Formula, Symmetry, Method, Remark, top zone-centre optical mode [cm-1]
monoclinic ZrSnS₄, No. 10, PBE+D3(BJ), without LO-TO splitting, 329
trigonal Cu₂InAlO₄, No. 164, SevenNet-0 (machine-learned potential), without LO-TO splitting, 741
CrGeTe2, P-3m1, PBE, without LO-TO splitting, 169
trigonal AgPd₂AuSn₂, No. 164, PBEsol, without LO-TO splitting, 171
rhombohedral GaAlAsBi, No. 160, PBE, without LO-TO splitting, 333
trigonal SnGe₂SeTe₂, No. 156, PET-OMAD-S (machine-learned potential), without LO-TO splitting, 173
NbWSi4, Cmmm, SevenNet-0 (machine-learned potential), without LO-TO splitting, 325
monoclinic CoNi₃Si₂, No. 11, MACE-MPA-0 (machine-learned potential), without LO-TO splitting, 375
trigonal CrPtTe₂, No. 164, PBEsol, without LO-TO splitting, 208
Ta3NbC4, P4/mmm, PBE, without LO-TO splitting, 637
monoclinic WMoTe₄, No. 8, PET-OMat-S+D3(BJ) (machine-learned potential), without LO-TO splitting, 277
Al4N3P, P3m1, r²SCAN, without LO-TO splitting, 780
V2FePd, P4/mmm, PBE, without LO-TO splitting, 297
monoclinic W₂MoS₅Te, No. 8, PET-OMAD-S+D3(BJ) (machine-learned potential), without LO-TO splitting, 440
monoclinic CoCu₃, No. 15, MACE-MPA-0 (machine-learned potential), without LO-TO splitting, 237
monoclinic Hf₂ZrS₃Se₃, No. 8, PET-OMAD-S+D3(BJ) (machine-learned potential), without LO-TO splitting, 320
LaNO4, I41/amd, PBE, without LO-TO splitting, 840
rhombohedral In₅PAsSb₃, No. 160, PBEsol, without LO-TO splitting, 290
hexagonal CoAg, No. 194, EAM (force field), without LO-TO splitting, 238
tetragonal Fe₂NiO₃, No. 139, PET-OMat-S (machine-learned potential), without LO-TO splitting, 459
orthorhombic TiVSi₄, No. 38, PET-OMAD-S (machine-learned potential), without LO-TO splitting, 470
rhombohedral CeZrO₂S₂, No. 160, SevenNet-l3i5+D3(BJ) (machine-learned potential), without LO-TO splitting, 509
trigonal PdAgCuIn, No. 156, PET-OMat-S (machine-learned potential), without LO-TO splitting, 201
Ti4CoAlN2, P-6m2, PET-OMat-S (machine-learned potential), without LO-TO splitting, 573
monoclinic Ti₃Ta₂NbC₆, No. 12, PET-OMat-S (machine-learned potential), without LO-TO splitting, 698
AgInSn, Cm, PET-OMat-S (machine-learned potential), without LO-TO splitting, 97
monoclinic Bi₂Sb₂SeTe₅, No. 6, PET-OMat-S+D3(BJ) (machine-learned potential), without LO-TO splitting, 160
Bi2Sb2SeSTe4, Cm, MACE-MPA-0+D3(BJ) (machine-learned potential), without LO-TO splitting, 208
tetragonal Co₂Ag, No. 139, EAM (force field), without LO-TO splitting, 251
trigonal HgZnS₂, No. 156, Stillinger-Weber (force field), without LO-TO splitting, 449
orthorhombic Zn₂SiO₄, No. 55, PBEsol, without LO-TO splitting, 793
orthorhombic Ti₂PtNiSi₂, No. 26, PBE, without LO-TO splitting, 412